Computed values

gaseous Mn(EtCp)2 by ωB97M-V//PBE0-D3(BJ) (remark: a ground state's spin is unsure) → ground-state spin multiplicity 2
α-cristobalite SiO2(101) with 4.9 NH2 per nm², inhibitor layer of butanethiol (bound by BuSH + NH2* → C4H9S* + NH3), 1.63 nm² cell by optB88-vdW//r2SCAN+rVV10 (remark: r2SCAN+rVV10 missed its lab check on layers' densities and losses; the slab has a lower form; this layer may not form) → reaction energy per added molecule (from 3.7 to 4.3 per nm²) -0.35 eV, reaction energy per added molecule (from 4.3 to 4.9 per nm²) -0.45 eV
Mo(110)-(2×1) with 0.5 ML of O in threefold hollow sites, O atom (bonded to H and C; donating an H bond to O) of intact adsorbed acetylacetone (enol), coverage 0.89 per nm² by PBEsol ΔSCF on r2SCAN+rVV10 geometries (remark: its lab check passed, but had no case like this; at best metastable, as a reacted form is lower) → core-level O 1s binding energy (from the Fermi level, calibrated to one measured line) 532.78 eV
AlEt3 adsorbed on bare TiN(111), ending in Ti, coverage 1.08 per nm², reacted: split into AlC2H5 (on Ti), C2H2 (on Ti), 4 × H (on Ti) and C2H4 (on Ti), 2 Al-C and 4 C-H bonds opened by r2SCAN+rVV10 (remark: this method missed its lab check; the slab's magnetism is unchecked; the slab's magnetism is probably much exaggerated; counts from the monomer, though the vapour can be largely dimers; other products may be lower) → reactive adsorption energy from the gas (negative if exothermic) -9.11 eV
amorphous In-Ga-Zn oxide (In:Ga:Zn = 1:1:2), In atom (bonded to 6 O at 2.10 to 2.39 Å), defect-free, quenched sample 1 by r2SCAN with semicore states (remark: such values missed their lab check, which had only other elements; a learned potential made the glass) → quadrupole coupling C_Q of ¹¹⁵In -120 MHz
amorphous As$_{2}$Se$_{3}$ network, reaction As-As + H2O → As-OH + H-As of one molecule with one As-As bond, at one 2.48 Å bond picked as typical, with the attacked As bonded to 2 Se and 1 As, and the leaving As to 2 Se and 1 As at angles of 87° and 88° to the bond by PBE0-D3(BJ) on r2SCAN+rVV10 geometries (remark: a learned potential made the glass) → computed gap of the cell at Γ (before the molecule comes) 2.72 eV, computed gap of the cell at Γ (with the molecule beside it, before it reacts) 2.73 eV, computed gap of the cell at Γ (at the transition state) 2.38 eV, computed gap of the cell at Γ (in the product) 2.71 eV
hcp Ru Σ7 (21-30)[0001] symmetric tilt GB with C at the boundary, interstitial, 3.28 solute atoms per nm² by r2SCAN + Landauer transport (remark: this method missed its lab check on pure metals' clean boundaries; may not be converged) → specific resistance added to the clean boundary's 0.106 fΩ m², specific resistance 0.682 fΩ m², mean electron reflection probability 50.0 %, Landauer conductance per area 0.7328 ×10¹⁵ S/m²
model of the native oxide film on cobalt, wurtzite CoO(0001) with bridging OH at a surface density of 5.7 nm⁻², reaction [C6H5N]H* + HfCl4 → [C6H5N]HfCl3* + HCl at a full inhibitor layer of aniline (bound by aniline + OH* → C6H6N* + H2O; 3.6 per nm²), 1.40 nm² cell by rev-vdW-DF2//r2SCAN+rVV10 (remark: not checked against measurements; from a constrained structure, not a true saddle; the products lie above the transition state; this method nearly closes the oxide's gap) → transition-state energy (relative to the separated reactants) 1.32 eV
P42/nmc HfO$_{2}$ with 25 cation% Zr layered plane by plane into adjacent cation planes normal to the polar phase's c-axis, stress-free, Hf24Zr8O64 cell by HSE06 on r2SCAN+rVV10 geometries (remark: not checked against measurements) → highest filled level relative to the polar Pca21 phase's (aligned at the anions) -0.19 eV, lowest empty level relative to the polar Pca21 phase's (aligned at the anions) 0.20 eV
gaseous triethylamine (NEt3), C atom (bonded to 3 H and C; one of 3 alike), isolated molecule by r2SCAN on r2SCAN+rVV10 geometries → Bader charge of C (ground state) 0.03 e, Bader charge of C (with the core hole, counting its charge) -1.10 e
gas-phase reaction TaI4 → TaI3 + I by r2SCAN-D4//PBE0-D3(BJ) (remark: not checked against measurements) → reaction enthalpy at 298 K 300.8 kJ/mol
amorphous In-Ga-Zn oxide (In:Ga:Zn = 1:2:1), Zn atom (bonded to 4 O; 3.33 Å from the defect) at an O vacancy (charge +2; the missing O was bonded to 3 Ga; nearest metals Ga at 2.5 Å, Ga at 2.7 Å, Ga at 3.3 Å, Zn at 3.3 Å and Zn at 3.4 Å) by LAK on r2SCAN geometries (remark: such values missed their lab check; a learned potential made the glass; includes a lasting rearrangement of the glass; the sign means little, as η is near 1) → quadrupole coupling C_Q of ⁶⁷Zn 27.5 MHz
cubic BAs [No. 216], shear displacement of 1/2[1-10] across the (111) slip plane, in the shuffle set, under 2% tensile biaxial strain in the plane by DFT (r2SCAN) (remark: not checked against measurements) → unstable stacking fault energy (also relaxed sideways) 2946 mJ/m², fraction of the slip at the energy's maximum (also relaxed sideways) 0.5
Li + Mn system (two neutral atoms in free space), lowest electronic state found, classical scattering by the repulsive part of the potential, by centre-of-mass energy by scalar-relativistic Hartree-Fock (remark: not checked against measurements) → momentum-transfer cross section (at 100 eV) 1.57 Å², momentum-transfer cross section (at 300 eV) 0.749 Å², momentum-transfer cross section (at 1000 eV) 0.299 Å², momentum-transfer cross section (at 3000 eV) 0.111 Å²
Si–N bond scission by aqueous HF/HCl in the SiN_x model cluster Si(NH$_{2}$)$_{2}$(OH)-NHSiH$_{3}$, 3 further explicit waters, etchant at 1 mol/L, its parts already together, an alternative to the lowest path found, associative path by ωB97M-V/SMD//B3LYP-D4 (remark: this method missed its lab check; the vibrations don't confirm a saddle; ωB97M-V's Si-N barriers are far below those from measured etch rates) → Gibbs energy barrier at 25 °C (largest rise from the reactants or any minimum reached first) 46.6 kJ/mol
adsorbate-free Ge-terminated Si(001) surface with 2×1 periodicity, reaction As (second layer) + Ge (top layer) → As (top layer) + Ge (second layer) (direct exchange between the top two layers; the two bonded atoms swap places directly, with no adatom or vacancy to help), 2.36 nm² cell by RPBE//r2SCAN+rVV10 (remark: not checked against measurements; its electronic state is in doubt) → activation barrier 1.25 eV, reverse barrier 1.66 eV
loss of H⁺ and H$_{2}$O from [Al(OH)(H$_{2}$O)$_{5}$]²⁺ to give [Al(OH)$_{2}$(H$_{2}$O)$_{3}$]⁺ in aqueous solution by r2SCAN-D4/SMD//B3LYP-D4 with no outer waters and a literature proton hydration energy (remark: the same calculation in ωB97M-V/SMD missed its lab check; the method's mean absolute error on like measurements is 4.0 log units) → pKa at 25 °C 0.9
pristine Cu(111), reaction HfCp(NMe2)3 → C11H22HfN3* + H* (by C-H scission; HfCp(NMe2)3 = (cyclopentadienyl)tris(dimethylamido)hafnium), 0.88 nm² cell, gas at 10 Pa by transition-state theory on r2SCAN+rVV10 (remark: this method missed its lab check on sticking probabilities; assumes that the H is carried off; crowded by its periodic images) → log10 of the net rate per site in s⁻¹, ignoring competing reactions (150 °C) 4.1, log10 of the net rate per site in s⁻¹, ignoring competing reactions (250 °C) 3.9, log10 of the net rate per site in s⁻¹, ignoring competing reactions (350 °C) 3.3, log10 of the net rate per site in s⁻¹, ignoring competing reactions (450 °C) 2.6
monoclinic HfO$_{2}$, Sn hopping between interstitial positions, path: the lowest for long-range travel along one line, charge 0 by DFT (r2SCAN) (remark: a rival form or path lies close; not checked against measurements) → migration barrier at a hydrostatic volume change of -1.5% 2.280 eV, migration barrier at a hydrostatic volume change of +1.5% 1.986 eV, migration barrier at -2% biaxial strain in the (001) plane 2.404 eV, migration barrier at +2% biaxial strain in the (001) plane 1.782 eV, migration barrier at -1% strain under uniaxial stress along [100] 2.191 eV, migration barrier at +1% strain under uniaxial stress along [100] 2.090 eV
tetragonal ZrAl$_{3}$ [No. 139], Zr on the Al site, the 4e Al site, D023 structure by LAK + defect scattering theory (remark: not checked against measurements) → residual resistivity in the dilute limit (averaged over directions) 26.7 μΩ cm per at.%
(2×1)-reconstructed Si$_{0.5}$Ge$_{0.5}$(100) surface with each dimer atom terminated by one hydrogen atom, etch step (*Si)2SiF2 + HF(g) → (*Si)SiF3 + *SiH (HF breaking the Si-Si back bond; once the site has reacted with 1 HF), at the Si that starts bonded to F at 1.60, F at 1.61, Si at 2.34 and Si at 2.35 Å, whose 2.35 Å bond breaks, 1.22 nm² cell by transition-state theory on HSE06-D3(BJ)//r2SCAN+rVV10 with a CCSD(T) cluster correction (remark: r2SCAN+rVV10 missed its lab check on barriers; a lower path may exist; one random arrangement of the alloy) → log10 of the rate of crossing the barrier in s⁻¹ (from the gas at 1 Torr, per free site, 25 °C) -23.9, log10 of the rate of crossing the barrier in s⁻¹ (from the gas at 1 Torr, per free site, 250 °C) -12.4, log10 of the rate of crossing the barrier in s⁻¹ (from the gas at 1 Torr, per free site, 600 °C) -6.1, log10 of the rate constant of crossing the barrier in s⁻¹ (from the adsorbed state, 25 °C) -18.0, log10 of the rate constant of crossing the barrier in s⁻¹ (from the adsorbed state, 250 °C) -5.1
w-ZnO, (0001) film at +1% biaxial strain, uniform polarization reversal through the layered hexagonal structure by HSE06 on r2SCAN+rVV10 geometries (remark: not checked against measurements) → switching barrier 235.6 meV per formula unit
TiSi2 [Cmcm], free-standing 0.55 nm diameter [100] nanowire, 6 atoms per repeat, as Ti2Si4, 300 K, current along the wire by RPBE on rescaled r2SCAN geometries (remark: not checked against measurements; very sensitive to the Fermi level) → ballistic conductance (Fermi level shifted by -0.2 eV) 3.68 G₀, ballistic conductance (Fermi level shifted by -0.1 eV) 3.23 G₀, ballistic conductance (Fermi level shifted by +0.1 eV) 2.19 G₀, ballistic conductance (Fermi level shifted by +0.2 eV) 2.88 G₀
gas-phase reaction Ru(PhEt)(C4H6) → Ru(PhEt) + butadiene, C4H6: butadiene, PhEt: ethylbenzene by PBE0-D3(BJ) → shortest Ru-C distance to the leaving ligand in the reactant 2.119 Å, longest Ru-C distance to the leaving ligand in the reactant 2.154 Å, total Wiberg-Mayer bond order to the leaving ligand 2.00, Bader charge on the leaving ligand in the reactant -0.46 e, electronic dissociation energy to unrelaxed fragments 552 kJ/mol